pristine Cu(111), reaction HfCl4 → HfCl3* + Cl* at a full inhibitor layer of diethyl disulfide (bound by Et2S2 → 2 C2H5S*; 2.7 per nm²), in-plane cell area 1.48 nm², pressure of the gas 10 Pa
functional: transition-state theory on r2SCAN+rVV10
remark: not checked against measurements; an unconfirmed saddle; the inhibitors move aside, over an unknown barrier; with estimated vibrations
log10 of the prefactor of the reaction from the adsorbed state in s⁻¹ at 250 °C: 13.1
log k (base 10, k in s⁻¹) for the surface reaction from the adsorbed state at 250 °C: 5.1

amorphous HfO2 surface bearing 6.7 OH groups per nm², trimethylgallium adsorbed on a full inhibitor layer of (dimethylamino)trimethylsilane (bound by SiMe3(NMe2) + H* → SiC3H9* + C2H7N; 2.5 per nm²), less one molecule per cell,, in-plane cell area 1.19 nm², pressure of the gas 10 Pa
functional: transition-state theory on optB88-vdW//r2SCAN+rVV10
remark: not checked against measurements; one patch of a glass that a learned potential made; with estimated vibrations
common logarithm of the fraction of sites occupied by the intact molecule at equilibrium at 250 °C, disregarding reactions: -4.7

clean (100)-oriented TiN surface, reaction [C4H9S]* + Y(MeCp)3 → MeCp* + [C4H9S]Y(MeCp)2 (Y(MeCp)3 = tris(methylcyclopentadienyl)yttrium) at a full inhibitor layer of butanethiol (bound by BuSH → C4H9S* + ½ H2; 5.6 per nm²), less one molecule per cell,, in-plane cell area 1.78 nm², pressure of the gas 10 Pa
functional: transition-state theory on rev-vdW-DF2//r2SCAN+rVV10
remark: not checked against measurements; from a constrained structure, not a true saddle; its electronic state is in doubt; the final products' energy is unknown; the reference layer relaxed to a lower form; with estimated vibrations
lg(r_net / s⁻¹) per site, competing pathways excluded, T = 150 °C: -51.2
lg(r_net / s⁻¹) per site, competing pathways excluded, T = 250 °C: -41.9
lg(r_net / s⁻¹) per site, competing pathways excluded, T = 350 °C: -35.5

bare β-Mo2N(001), reaction HfCl4 → HfCl3* + Cl*, 1.44 nm² surface unit cell
functional: rev-vdW-DF2//r2SCAN+rVV10
remark: not checked against measurements; its electronic state is in doubt; r2SCAN+rVV10's magnetism here may be an artefact; the product is barely a minimum; the slab has a lower form
E(adsorbed products) − E(separated reactants): -2.67 eV